Relaxed structures from a DFT study of a Si dangling bond (backed by two O and one Si) near the interface of SiO2 on Si(110)

They can include metastable forms and reference structures, such as a clean host or a free molecule. Learned potentials proposed many of the starting structures, and made any amorphous part.

A reaction's end (H6O73Si152, charge -1, net moment 1 μB), relaxed in r2SCAN:
231
Lattice="10.8886 0 0 0 11.5491 0 -0.1241 0.8352 31.0585" pbc="T T T"
Si 1.517 4.096 0.522
Si 1.5 0.316 0.606
Si 7.925 2.157 0.624
Si 7.958 6.082 0.634
Si 2.863 6.044 0.677
Si 1.434 7.898 0.658
Si 2.723 9.868 0.699
Si 6.624 0.208 0.827
Si 2.904 2.201 0.76
Si 6.671 4.132 0.842
Si 8.068 9.927 0.799
Si 6.685 8.036 0.852
Si 9.5 2.199 2.43
Si 0.027 4.115 2.426
Si 9.516 6.04 2.444
Si 0.011 0.297 2.486
Si -0.008 7.958 2.537
Si 9.538 9.908 2.614
Si 4.066 6.041 2.695
Si 3.99 9.884 2.688
Si 5.344 0.25 2.758
Si 4.048 2.208 2.783
Si 5.399 4.119 2.776
Si 5.38 7.994 2.77
Si 8.182 2.196 4.448
Si 1.289 0.281 4.503
Si 1.283 4.127 4.469
Si 8.185 6.042 4.454
Si 1.293 7.964 4.518
Si 6.812 0.271 4.573
Si 2.633 2.206 4.613
Si 6.831 4.12 4.594
Si 2.65 6.044 4.554
Si 6.824 7.97 4.596
Si 2.633 9.897 4.575
Si 8.178 9.9 4.552
Si 9.494 2.196 6.419
Si 10.846 4.127 6.424
Si 9.491 6.051 6.427
Si 5.42 0.277 6.477
Si 10.851 0.275 6.454
Si 4.051 2.203 6.492
Si 5.428 4.123 6.487
Si 4.052 6.043 6.459
Si 5.421 7.97 6.491
Si 10.851 7.969 6.457
Si 4.05 9.899 6.468
Si 9.5 9.898 6.488
Si 1.337 0.274 8.38
Si 6.767 0.275 8.404
Si 2.695 2.202 8.409
Si 8.131 2.2 8.355
Si 1.329 4.125 8.358
Si 6.77 4.123 8.411
Si 2.7 6.047 8.387
Si 8.126 6.051 8.362
Si 1.338 7.971 8.372
Si 6.763 7.974 8.423
Si 2.702 9.897 8.404
Si 8.127 9.898 8.402
Si 4.046 2.201 10.335
Si 9.497 2.198 10.281
Si -0.034 4.129 10.286
Si 5.411 4.125 10.333
Si 4.052 6.05 10.32
Si 9.493 6.055 10.284
Si -0.021 7.972 10.296
Si 4.05 9.899 10.344
Si 9.501 9.893 10.315
Si -0.03 11.82 10.308
Si 5.409 11.825 10.327
Si 5.414 7.976 10.356
Si 2.67 2.199 12.244
Si 8.136 2.197 12.21
Si 1.322 4.135 12.22
Si 6.779 4.128 12.246
Si 2.69 6.057 12.237
Si 8.142 6.054 12.221
Si 1.324 7.979 12.231
Si 8.151 9.899 12.246
Si 1.319 11.815 12.249
Si 6.78 11.812 12.239
Si 6.779 7.985 12.284
Si 2.69 9.9 12.274
Si 4.065 2.184 14.135
Si 9.515 2.197 14.116
Si -0.032 4.13 14.15
Si 9.495 6.071 14.143
Si 5.401 4.119 14.161
Si 4.068 6.073 14.153
Si -0.015 7.981 14.165
Si 5.407 7.998 14.218
Si 4.022 9.906 14.235
Si 9.491 9.884 14.184
Si -0.033 11.814 14.184
Si 5.412 11.82 14.157
Si 8.2 2.206 16.048
Si 1.461 4.113 15.982
Si 2.678 6.099 16.037
Si 8.086 6.062 16.031
Si 2.766 2.164 16.08
Si 6.781 4.113 16.061
Si 8.101 9.896 16.095
Si 1.319 11.845 16.13
Si 6.792 11.842 16.061
Si 1.215 7.968 16.166
Si 6.705 7.991 16.193
Si 2.634 9.87 16.178
Si 9.55 6.037 17.838
Si 9.643 2.343 17.944
Si 0.156 4.234 17.872
Si 4.132 2.183 18.019
Si 5.437 4.138 18.012
Si 3.984 6.004 17.987
Si 9.483 9.867 17.98
Si 5.455 11.784 17.996
Si 10.815 11.799 18.06
Si 5.269 7.94 18.151
Si -0.041 7.954 18.152
Si 3.968 9.972 18.16
O 8.587 2.793 19.142
O 8.622 5.557 19.147
H 3.217 2.185 19.203
O 0.954 4.395 19.33
O 6.441 11.674 19.318
O 6.375 4.187 19.38
O 3.073 5.974 19.361
O 8.552 10.038 19.357
O 0.833 11.588 19.431
O 6.099 7.662 19.576
O 3.134 10.307 19.561
Si 7.963 4.187 19.696
Si 7.453 10.813 20.233
Si 1.891 5.345 20.254
Si 1.768 10.658 20.372
O 1.115 9.264 20.832
H 9.837 7.934 20.871
O 1.079 6.516 21.006
Si 6.124 8.169 21.1
O 6.671 9.691 21.109
O 8.258 4.15 21.268
Si 0.352 7.931 21.348
O 8.107 11.862 21.284
O 2.538 4.421 21.413
O 1.965 11.49 21.744
O 4.643 8.193 21.777
O 6.996 7.192 22.083
O 3.18 2.07 22.444
O 4.993 3.979 22.36
Si 3.399 3.671 22.515
Si 8.739 4.593 22.718
Si 7.734 0.817 22.771
O 6.646 2.003 22.787
O 9.202 6.152 22.817
Si 2.116 0.974 22.966
O 9.988 3.711 23.214
Si 8.109 7.266 23.273
O 0.754 1.713 23.444
Si 6.116 3.401 23.386
Si 4.469 8.319 23.379
O 8.43 8.858 23.443
O 9.079 1.254 23.531
O 7.402 4.356 23.627
O 7.049 11.164 23.576
O 3.224 9.261 23.74
Si 10.234 2.29 23.949
O 2.966 4.078 24.038
O 4.148 6.849 24.002
O 5.832 8.922 24.029
H 0.504 9.235 23.987
Si 7.243 9.706 24.192
O 2.666 11.737 24.276
O 0.802 9.871 24.651
Si 2.381 10.211 24.745
O 5.36 3.253 24.827
O 7.817 6.846 24.834
Si 3.913 3.794 25.33
Si 3.625 6.682 25.53
O 10.121 2.535 25.558
O 2.022 6.938 25.619
O 7.594 9.909 25.759
O 10.285 7.134 25.903
O 9.052 4.874 26.123
O 4.026 5.221 26.101
Si 8.805 6.472 26.066
O 3.256 2.677 26.283
O 2.858 10.002 26.285
H 6.68 12.247 26.275
O 4.378 7.832 26.37
Si 9.461 3.434 26.73
Si 0.81 7.036 26.683
Si 6.77 10.877 26.779
O 5.304 10.268 26.974
Si 4.068 9.263 27.061
O 8.132 2.786 27.407
O 8.131 7.037 27.422
O 1.37 1.298 27.564
O 0.889 5.755 27.649
Si 2.648 2.273 27.71
O 1.021 8.293 27.665
O 10.479 3.582 27.986
O 7.48 10.864 28.233
O 9.865 12.018 28.344
O 2.179 3.62 28.485
O 9.69 9.415 28.492
O 3.74 1.477 28.609
Si 0.8 4.463 28.587
O 3.846 8.884 28.625
O 7.38 4.946 28.706
Si 0.544 12.113 28.74
O 5.927 2.836 28.848
Si 7.452 3.348 28.767
Si 7.414 6.546 28.775
Si 0.367 9.168 28.833
O 5.902 7.131 28.86
O 1.117 10.605 28.907
Si 8.935 10.795 28.879
Si 4.753 7.984 29.627
Si 4.8 2.05 29.685
O 8.3 2.905 30.089
O 0.563 4.868 30.138
O 8.29 6.982 30.082
O 0.676 1.324 30.167
O 0.486 8.496 30.297
O 3.76 6.984 30.429
O 5.521 0.885 30.542
O 8.856 10.876 30.488
O 5.509 8.99 30.639
H 3.538 10.705 30.613
O 4 3.028 30.695
H 5.588 5.026 30.768

A reaction's end (H6O73Si152, charge -1, net moment 1 μB), relaxed in r2SCAN:
231
Lattice="10.8886 0 0 0 11.5491 0 -0.1241 0.8352 31.0585" pbc="T T T"
Si 1.512 4.077 0.542
Si 1.489 0.295 0.62
Si 7.912 2.135 0.631
Si 7.945 6.057 0.647
Si 2.854 6.025 0.687
Si 1.423 7.876 0.679
Si 2.711 9.845 0.714
Si 6.614 0.184 0.834
Si 2.895 2.177 0.773
Si 8.059 9.902 0.814
Si 6.656 4.108 0.852
Si 6.675 8.012 0.865
Si 9.488 2.172 2.435
Si 0.016 4.087 2.438
Si -0.002 0.27 2.495
Si 9.505 6.012 2.454
Si 10.868 7.929 2.556
Si 9.527 9.881 2.627
Si 4.056 6.014 2.703
Si 3.979 9.857 2.7
Si 5.333 0.221 2.766
Si 4.038 2.179 2.793
Si 5.385 4.091 2.787
Si 5.369 7.966 2.781
Si 1.281 0.255 4.507
Si 8.171 2.169 4.453
Si 1.276 4.1 4.475
Si 8.174 6.015 4.462
Si 1.285 7.937 4.533
Si 6.805 0.245 4.578
Si 2.623 2.178 4.622
Si 6.823 4.095 4.6
Si 2.64 6.016 4.563
Si 6.816 7.945 4.603
Si 2.622 9.87 4.586
Si 8.168 9.873 4.562
Si 9.491 2.178 6.417
Si 10.84 4.105 6.427
Si 9.488 6.031 6.427
Si 5.416 0.258 6.483
Si 10.845 0.254 6.457
Si 4.051 2.188 6.493
Si 5.424 4.105 6.494
Si 4.051 6.028 6.46
Si 10.846 7.946 6.475
Si 5.417 7.952 6.498
Si 4.048 9.883 6.472
Si 9.499 9.878 6.492
Si 1.335 4.118 8.348
Si 1.343 0.267 8.372
Si 6.772 0.267 8.4
Si 2.696 2.193 8.408
Si 8.131 2.189 8.353
Si 6.776 4.117 8.407
Si 2.701 6.037 8.387
Si 8.128 6.042 8.36
Si 1.345 7.965 8.385
Si 6.77 7.968 8.42
Si 2.704 9.889 8.407
Si 8.13 9.889 8.405
Si 4.061 2.204 10.323
Si 9.511 2.201 10.266
Si -0.026 4.129 10.275
Si 5.42 4.126 10.328
Si 4.066 6.055 10.307
Si 9.509 6.06 10.271
Si -0.012 7.976 10.315
Si 4.065 9.901 10.334
Si 9.518 9.9 10.305
Si -0.017 11.823 10.3
Si 5.42 11.825 10.324
Si 5.423 7.977 10.351
Si 2.691 2.213 12.232
Si 8.153 2.208 12.193
Si 1.341 4.149 12.197
Si 6.799 4.142 12.231
Si 2.709 6.066 12.226
Si 8.156 6.068 12.201
Si 1.347 7.992 12.248
Si 8.169 9.909 12.232
Si 1.343 11.832 12.23
Si 6.8 11.828 12.226
Si 6.797 8.001 12.269
Si 2.709 9.912 12.267
Si 4.088 2.209 14.121
Si 9.539 2.216 14.091
Si -0.01 4.147 14.12
Si 5.429 4.138 14.147
Si 4.101 6.094 14.126
Si 9.518 6.084 14.115
Si 5.436 11.846 14.145
Si -0.005 7.999 14.186
Si 5.434 8.02 14.206
Si 4.056 9.93 14.216
Si 9.516 9.916 14.166
Si -0.006 11.838 14.162
Si 1.478 4.134 15.949
Si 8.229 2.226 16.023
Si 2.735 6.093 16.024
Si 8.094 6.08 15.985
Si 2.79 2.191 16.065
Si 6.806 4.123 16.05
Si 1.32 7.996 16.15
Si 8.098 9.933 16.051
Si 1.342 11.875 16.103
Si 6.801 11.881 16.056
Si 6.725 8.017 16.187
Si 2.691 9.926 16.171
Si 0.19 4.215 17.848
Si 9.519 5.962 17.806
Si 9.65 2.354 17.923
Si 4.139 2.209 18.008
Si 5.475 4.136 18.003
Si 4.046 6.007 17.961
Si 10.7 7.986 17.999
Si 9.435 9.985 17.954
Si -0.031 11.845 18.038
Si 5.474 11.82 18
Si 5.3 7.961 18.149
Si 4.007 9.998 18.157
O 8.61 2.785 19.14
O 8.617 5.54 19.137
H 3.237 2.221 19.201
O 1.013 4.357 19.292
O 3.118 5.958 19.324
O 6.44 11.727 19.338
O 6.387 4.163 19.392
O 8.547 10.102 19.352
O 0.874 11.636 19.407
O 3.145 10.305 19.549
O 6.101 7.68 19.59
Si 7.972 4.165 19.706
Si 1.917 5.349 20.204
Si 0.294 7.939 20.283
Si 7.443 10.856 20.252
Si 1.778 10.678 20.352
O 1.051 6.584 20.788
O 1.068 9.286 20.758
H 9.859 7.955 20.938
Si 6.115 8.194 21.114
O 6.671 9.713 21.106
O 8.29 4.144 21.27
O 8.102 11.89 21.308
O 2.503 4.523 21.456
O 1.967 11.47 21.741
O 4.632 8.23 21.787
O 6.982 7.211 22.094
O 3.106 2.11 22.379
O 4.958 3.991 22.361
Si 3.361 3.7 22.519
Si 8.736 4.606 22.728
Si 7.707 0.836 22.794
O 6.612 2.016 22.789
O 9.193 6.168 22.812
Si 2.092 0.985 22.946
O 9.976 3.725 23.243
Si 8.1 7.274 23.282
O 0.716 1.695 23.428
Si 6.088 3.419 23.385
Si 4.446 8.34 23.392
O 8.418 8.867 23.455
O 9.037 1.283 23.569
O 7.377 4.376 23.607
O 7.022 11.171 23.58
O 3.201 9.28 23.767
Si 10.218 2.296 23.969
O 4.119 6.864 23.997
O 5.817 8.93 24.039
O 2.936 4.065 24.051
Si 7.228 9.715 24.202
O 2.689 11.78 24.255
H 0.364 9.216 24.617
O 0.782 10.079 24.61
O 5.341 3.272 24.827
O 7.818 6.847 24.843
Si 2.382 10.267 24.757
Si 3.891 3.796 25.342
Si 3.603 6.694 25.529
O 10.132 2.537 25.576
O 1.997 6.951 25.623
O 7.594 9.92 25.763
O 10.281 7.151 25.915
O 9.065 4.877 26.128
O 3.998 5.23 26.098
Si 8.8 6.472 26.081
O 3.248 2.676 26.296
O 2.854 10.018 26.292
H 6.684 12.253 26.297
O 4.36 7.842 26.363
Si 9.457 3.432 26.746
Si 0.803 7.018 26.711
Si 6.769 10.881 26.794
O 5.3 10.271 26.964
Si 4.062 9.269 27.069
O 8.121 2.785 27.405
O 8.123 7.03 27.433
O 1.36 1.287 27.571
Si 2.639 2.258 27.723
O 0.88 5.729 27.654
O 1.016 8.281 27.681
O 10.466 3.572 28.007
O 7.473 10.847 28.246
O 9.856 12.002 28.353
O 2.171 3.605 28.497
O 9.686 9.401 28.495
O 3.733 1.456 28.61
Si 0.792 4.444 28.61
O 3.844 8.883 28.627
O 7.358 4.934 28.694
O 5.913 2.816 28.846
Si 7.435 3.336 28.772
Si 7.396 6.533 28.785
Si 0.535 12.1 28.75
O 5.886 7.121 28.855
Si 0.36 9.156 28.854
O 1.111 10.592 28.911
Si 8.929 10.779 28.896
Si 4.741 7.973 29.635
Si 4.792 2.027 29.692
O 8.286 2.895 30.09
O 8.274 6.959 30.09
O 0.67 1.309 30.174
O 0.556 4.858 30.152
O 0.474 8.481 30.312
O 3.74 6.976 30.426
O 5.517 0.86 30.54
O 8.851 10.851 30.501
O 5.503 8.971 30.646
H 3.524 10.679 30.625
O 3.987 3.002 30.7
H 5.577 5.003 30.774

A reaction's end (H6O73Si152, charge -1, net moment 1 μB), relaxed in r2SCAN:
231
Lattice="10.8886 0 0 0 11.5491 0 -0.1241 0.8352 31.0585" pbc="T T T"
Si 1.509 4.072 0.542
Si 1.488 0.292 0.619
Si 7.912 2.132 0.627
Si 7.944 6.053 0.646
Si 2.852 6.021 0.685
Si 1.422 7.873 0.673
Si 2.71 9.842 0.71
Si 6.614 0.181 0.832
Si 2.894 2.174 0.772
Si 6.654 4.104 0.849
Si 8.058 9.899 0.812
Si 6.675 8.009 0.866
Si 9.486 2.17 2.433
Si 0.014 4.084 2.438
Si -0.003 0.268 2.494
Si 9.503 6.009 2.451
Si 10.866 7.927 2.547
Si 9.526 9.879 2.624
Si 4.054 6.011 2.701
Si 3.978 9.855 2.697
Si 5.332 0.219 2.763
Si 4.036 2.176 2.792
Si 5.383 4.088 2.784
Si 5.366 7.964 2.78
Si 1.278 0.253 4.506
Si 8.169 2.167 4.451
Si 1.273 4.098 4.475
Si 8.171 6.013 4.458
Si 1.284 7.935 4.521
Si 6.803 0.244 4.576
Si 2.62 2.176 4.621
Si 6.82 4.092 4.597
Si 2.638 6.014 4.56
Si 6.813 7.943 4.602
Si 2.62 9.868 4.582
Si 8.164 9.871 4.559
Si 9.489 2.176 6.416
Si 10.837 4.103 6.427
Si 9.484 6.029 6.423
Si 5.413 0.257 6.48
Si 10.842 0.252 6.456
Si 4.047 2.186 6.493
Si 5.421 4.102 6.49
Si 4.049 6.025 6.458
Si 5.414 7.949 6.497
Si 10.841 7.945 6.456
Si 4.047 9.882 6.468
Si 9.495 9.877 6.488
Si 1.329 4.116 8.35
Si 1.337 0.265 8.372
Si 6.768 0.267 8.398
Si 2.69 2.191 8.406
Si 8.13 2.187 8.353
Si 6.771 4.113 8.405
Si 2.697 6.035 8.382
Si 8.123 6.038 8.358
Si 1.341 7.963 8.358
Si 6.765 7.965 8.42
Si 2.7 9.888 8.401
Si 8.125 9.888 8.401
Si 5.412 0.277 10.321
Si 4.052 2.202 10.322
Si 9.508 2.199 10.269
Si -0.028 4.126 10.28
Si 5.413 4.121 10.324
Si 4.062 6.05 10.304
Si 9.505 6.055 10.268
Si -0.019 7.973 10.276
Si 4.061 9.902 10.329
Si 9.513 9.9 10.299
Si -0.02 11.822 10.303
Si 5.416 7.975 10.35
Si 2.693 2.209 12.24
Si 8.149 2.206 12.196
Si 1.337 4.144 12.207
Si 6.79 4.136 12.229
Si 2.707 6.06 12.222
Si 8.144 6.061 12.194
Si 1.349 7.99 12.187
Si 8.154 9.913 12.222
Si 1.338 11.832 12.237
Si 6.79 11.83 12.225
Si 6.789 7.998 12.268
Si 2.708 9.912 12.262
Si 4.093 2.207 14.132
Si 9.524 2.214 14.103
Si -0.02 4.143 14.133
Si 4.098 6.089 14.129
Si 9.507 6.078 14.103
Si -0.032 8 14.078
Si 9.502 9.92 14.149
Si 5.434 4.14 14.156
Si 5.43 8.016 14.21
Si 4.054 9.929 14.216
Si -0.015 11.839 14.172
Si 5.442 11.84 14.156
Si 8.222 2.223 16.045
Si 1.468 4.134 15.967
Si 2.712 6.102 16.013
Si 8.113 6.093 16.001
Si 1.282 8 16.003
Si 2.783 2.191 16.068
Si 6.806 4.135 16.07
Si 8.113 9.915 16.06
Si 1.334 11.874 16.116
Si 6.798 11.864 16.082
Si 6.72 8.012 16.197
Si 2.669 9.914 16.155
Si 9.538 5.954 17.834
Si 9.649 2.358 17.948
Si 0.2 4.213 17.886
Si 10.713 7.995 17.891
Si 4.128 2.207 18.014
Si 5.448 4.149 18.014
Si 4.001 6.022 17.975
Si 9.448 9.999 17.975
Si 5.436 11.8 18.015
Si -0.026 11.851 18.069
Si 5.287 7.955 18.156
Si 3.961 9.97 18.166
H 1.012 7.953 18.813
O 8.589 2.791 19.147
O 8.601 5.544 19.137
H 3.216 2.221 19.2
O 0.989 4.394 19.342
O 3.066 6.008 19.335
O 8.52 10.113 19.337
O 6.366 4.178 19.399
O 0.845 11.602 19.45
O 6.394 11.707 19.361
O 6.089 7.673 19.595
O 3.076 10.226 19.553
Si 7.952 4.173 19.712
Si 1.893 5.394 20.255
Si 7.422 10.849 20.257
Si 1.738 10.628 20.397
Si 0.048 7.926 20.677
O 1.039 6.608 20.889
O 1.01 9.261 20.853
Si 6.114 8.181 21.12
O 6.674 9.699 21.117
O 8.272 4.154 21.275
O 8.089 11.888 21.304
O 2.525 4.536 21.465
O 4.632 8.222 21.795
O 1.984 11.46 21.756
O 6.98 7.198 22.099
O 3.109 2.112 22.381
O 4.968 3.989 22.375
Si 3.369 3.702 22.526
Si 8.736 4.601 22.733
Si 7.708 0.83 22.795
O 6.617 2.013 22.8
O 9.199 6.161 22.823
Si 2.102 0.983 22.951
O 9.979 3.713 23.23
Si 8.103 7.272 23.28
O 0.724 1.689 23.432
Si 6.095 3.414 23.399
Si 4.445 8.336 23.399
O 8.418 8.865 23.457
O 9.045 1.269 23.562
O 7.387 4.367 23.623
O 7.023 11.166 23.583
O 3.202 9.276 23.777
Si 10.222 2.288 23.964
O 4.12 6.859 24.004
O 5.817 8.925 24.046
O 2.943 4.062 24.059
Si 7.228 9.71 24.205
O 2.7 11.782 24.264
O 0.785 10.091 24.614
H 0.353 9.237 24.68
O 5.347 3.267 24.841
O 7.819 6.847 24.842
Si 2.385 10.271 24.764
Si 3.896 3.793 25.351
Si 3.604 6.688 25.535
O 10.127 2.535 25.57
O 1.997 6.939 25.627
O 7.595 9.917 25.766
O 10.281 7.152 25.915
O 9.068 4.877 26.128
O 4.003 5.227 26.107
Si 8.8 6.471 26.079
O 3.25 2.672 26.302
O 2.852 10.017 26.3
H 6.682 12.249 26.298
O 4.356 7.838 26.37
Si 9.456 3.429 26.742
Si 0.802 7.013 26.713
Si 6.768 10.877 26.795
O 5.3 10.267 26.966
Si 4.06 9.267 27.073
O 8.118 2.784 27.401
O 8.123 7.027 27.433
O 1.357 1.286 27.571
Si 2.637 2.256 27.727
O 0.872 5.73 27.662
O 1.017 8.282 27.675
O 10.464 3.566 28.004
O 7.471 10.844 28.248
O 9.854 12 28.353
O 2.167 3.604 28.498
O 9.685 9.399 28.491
O 3.728 1.452 28.615
Si 0.787 4.44 28.612
O 3.843 8.882 28.632
O 7.355 4.931 28.693
Si 0.533 12.099 28.75
O 5.911 2.812 28.844
Si 7.433 3.333 28.768
Si 7.396 6.53 28.784
Si 0.359 9.155 28.849
O 5.886 7.12 28.855
O 1.11 10.591 28.911
Si 8.928 10.775 28.895
Si 4.741 7.97 29.636
Si 4.79 2.025 29.693
O 8.284 2.892 30.086
O 8.273 6.955 30.089
O 0.666 1.308 30.174
O 0.548 4.849 30.155
O 0.476 8.475 30.305
O 3.74 6.97 30.425
O 5.516 0.857 30.54
O 8.852 10.845 30.5
O 5.502 8.967 30.648
H 3.523 10.678 30.622
O 3.988 3.001 30.701
H 5.576 5.001 30.771

A reaction's end (H6O73Si152, charge -1, net moment 1 μB), relaxed in r2SCAN:
231
Lattice="10.8886 0 0 0 11.5491 0 -0.1241 0.8352 31.0585" pbc="T T T"
Si 1.537 4.121 0.541
Si 1.523 0.341 0.626
Si 7.948 2.182 0.643
Si 7.984 6.108 0.647
Si 2.885 6.068 0.697
Si 1.46 7.923 0.679
Si 2.749 9.894 0.717
Si 6.648 0.235 0.85
Si 2.925 2.228 0.78
Si 8.09 9.952 0.819
Si 6.696 4.16 0.86
Si 6.71 8.061 0.868
Si 9.525 2.227 2.446
Si 0.05 4.143 2.442
Si 0.036 0.325 2.502
Si 9.543 6.069 2.457
Si 0.018 7.987 2.557
Si 9.563 9.937 2.631
Si 4.093 6.068 2.711
Si 4.017 9.912 2.705
Si 5.368 0.278 2.778
Si 4.074 2.236 2.799
Si 5.425 4.147 2.794
Si 5.406 8.021 2.784
Si 1.316 0.308 4.515
Si 8.204 2.219 4.46
Si 1.308 4.153 4.482
Si 8.209 6.067 4.463
Si 1.319 7.99 4.539
Si 6.837 0.296 4.591
Si 2.657 2.232 4.627
Si 6.858 4.146 4.611
Si 2.674 6.069 4.567
Si 6.849 7.995 4.611
Si 2.657 9.922 4.589
Si 8.199 9.924 4.565
Si 9.516 2.215 6.428
Si -0.024 4.143 6.43
Si 9.513 6.069 6.435
Si -0.018 0.291 6.46
Si 5.436 0.289 6.49
Si 4.072 2.22 6.505
Si 5.446 4.136 6.497
Si 4.073 6.058 6.472
Si -0.019 7.986 6.476
Si 5.438 7.982 6.499
Si 4.07 9.914 6.484
Si 9.521 9.916 6.5
Si 1.353 0.279 8.386
Si 6.783 0.28 8.414
Si 2.708 2.204 8.412
Si 8.144 2.202 8.355
Si 1.346 4.13 8.362
Si 6.787 4.13 8.419
Si 2.712 6.049 8.389
Si 8.14 6.056 8.36
Si 1.355 7.977 8.396
Si 6.78 7.98 8.429
Si 2.714 9.901 8.409
Si 8.14 9.901 8.404
Si 4.056 2.194 10.337
Si 9.505 2.191 10.279
Si -0.032 4.119 10.277
Si 5.415 4.115 10.331
Si 4.061 6.044 10.319
Si 9.503 6.049 10.281
Si -0.019 7.965 10.317
Si 4.057 9.892 10.348
Si 9.509 9.888 10.317
Si -0.026 11.812 10.301
Si 5.413 11.815 10.326
Si 5.416 7.968 10.351
Si 2.672 2.178 12.235
Si 8.135 2.174 12.196
Si 1.322 4.114 12.208
Si 6.781 4.108 12.244
Si 2.689 6.032 12.228
Si 8.137 6.034 12.202
Si 8.148 9.875 12.235
Si 1.322 11.799 12.24
Si 6.781 11.795 12.237
Si 1.326 7.958 12.26
Si 6.775 7.965 12.279
Si 2.689 9.878 12.272
Si 4.056 2.154 14.131
Si 9.506 2.163 14.102
Si -0.043 4.094 14.126
Si 4.068 6.037 14.136
Si 9.486 6.031 14.123
Si 5.404 11.791 14.148
Si 5.396 4.082 14.153
Si -0.038 7.947 14.19
Si 5.399 7.963 14.209
Si 4.023 9.875 14.228
Si 9.484 9.863 14.174
Si -0.038 11.785 14.167
Si 8.19 2.165 16.031
Si 1.439 4.072 15.961
Si 2.699 6.031 16.031
Si 8.056 6.019 15.988
Si 2.753 2.13 16.07
Si 6.765 4.061 16.063
Si 8.059 9.873 16.054
Si 1.306 11.815 16.11
Si 6.76 11.82 16.065
Si 1.286 7.936 16.157
Si 6.686 7.955 16.192
Si 2.655 9.866 16.18
Si 9.483 5.91 17.809
Si 9.612 2.299 17.932
Si 0.154 4.161 17.86
Si 4.097 2.15 18.018
Si 5.437 4.077 18.018
Si 4.014 5.954 17.969
Si 10.666 7.934 18.005
Si 9.4 9.934 17.954
Si -0.068 11.792 18.041
Si 5.435 11.765 18.009
Si 5.27 7.908 18.157
Si 3.968 9.941 18.172
O 8.572 2.731 19.148
O 8.571 5.489 19.131
H 3.194 2.156 19.21
O 0.976 4.308 19.306
O 3.075 5.919 19.325
O 6.412 11.686 19.341
O 6.349 4.103 19.407
O 8.522 10.061 19.356
O 0.832 11.578 19.414
O 6.09 7.644 19.59
O 3.097 10.239 19.565
Si 7.937 4.114 19.712
Si 1.882 5.306 20.211
Si 0.256 7.894 20.289
Si 7.423 10.824 20.254
Si 1.736 10.63 20.366
O 1.014 6.541 20.797
O 1.013 9.246 20.797
H 9.817 7.906 20.934
Si 6.11 8.161 21.113
O 6.656 9.684 21.111
O 8.28 4.11 21.27
O 8.091 11.864 21.301
O 2.485 4.492 21.462
O 4.629 8.194 21.787
O 1.922 11.433 21.755
O 6.985 7.185 22.091
O 3.094 2.082 22.366
O 4.951 3.963 22.354
Si 3.355 3.673 22.518
Si 8.731 4.588 22.722
Si 7.707 0.818 22.788
O 6.617 2.002 22.786
O 9.195 6.147 22.802
Si 2.084 0.964 22.945
O 9.972 3.704 23.235
Si 8.108 7.258 23.275
O 0.712 1.672 23.44
Si 6.089 3.404 23.379
Si 4.458 8.322 23.392
O 8.429 8.855 23.432
O 9.041 1.257 23.563
O 7.373 4.367 23.601
O 7.022 11.153 23.574
O 3.223 9.278 23.756
Si 10.213 2.282 23.972
O 4.131 6.852 24.007
O 5.833 8.908 24.034
H 0.409 9.558 23.956
O 2.941 4.038 24.052
Si 7.241 9.698 24.195
O 2.689 11.758 24.247
O 0.821 9.904 24.749
O 5.349 3.26 24.823
O 7.827 6.845 24.836
Si 2.404 10.244 24.767
Si 3.903 3.79 25.343
Si 3.613 6.69 25.539
O 10.124 2.533 25.577
O 2.013 6.946 25.624
O 7.62 9.909 25.751
O 10.286 7.149 25.913
O 9.063 4.879 26.123
O 4.014 5.223 26.096
Si 8.812 6.478 26.078
O 3.271 2.672 26.304
O 2.889 10.041 26.299
H 6.713 12.246 26.272
O 4.369 7.842 26.373
Si 9.471 3.444 26.75
Si 0.81 7.055 26.697
Si 6.801 10.878 26.78
O 5.336 10.263 26.96
Si 4.088 9.276 27.073
O 8.141 2.799 27.423
O 8.133 7.048 27.425
O 1.382 1.315 27.583
Si 2.66 2.286 27.738
O 0.888 5.775 27.663
O 1.037 8.314 27.672
O 10.493 3.599 27.998
O 7.505 10.864 28.233
O 9.882 12.031 28.357
O 2.192 3.645 28.49
O 9.711 9.427 28.511
O 3.751 1.494 28.636
Si 0.811 4.484 28.605
O 3.871 8.907 28.635
O 7.393 4.963 28.71
Si 7.462 3.365 28.785
Si 7.425 6.563 28.789
Si 0.558 12.129 28.761
O 5.937 2.854 28.857
O 5.914 7.15 28.866
Si 0.389 9.184 28.852
O 1.137 10.622 28.918
Si 8.955 10.806 28.896
Si 4.774 8.007 29.644
Si 4.816 2.073 29.708
O 8.315 2.928 30.102
O 8.306 7.002 30.088
O 0.693 1.342 30.184
O 0.58 4.887 30.153
O 0.515 8.513 30.313
O 3.776 7.011 30.442
O 8.868 10.897 30.499
O 5.544 0.912 30.562
O 5.537 9.013 30.648
H 3.56 10.732 30.627
O 4.018 3.059 30.708
H 5.615 5.052 30.784
